First-principles data

[HSE12s] orthorhombic Os₂BC₃ (No. 42): D(E) averaged from about 0.4 eV below to about 0.4 eV above E_F = 0.302 states/eV per atom
[PBEsol+SOC] Mn3FeV2Al2 (Fmmm) (remark: doubtful): net spin moment = 0.36 μB per atom
[PET-MAD-S 1.6 (machine-learned potential)] trigonal Mg₄Sn₂S₃Te₃ (No. 156): formation energy = -0.95 eV per atom
[HSE] orthorhombic K₂Li₄SbAs (No. 25), (001) biaxial strain, ε = +1.5%: theoretical E_g^dir = 1.333 eV, strain energy E_s = 1.610 meV atom⁻¹, mean in-plane stress σ_∥ (positive = tensile) = 0.725 GPa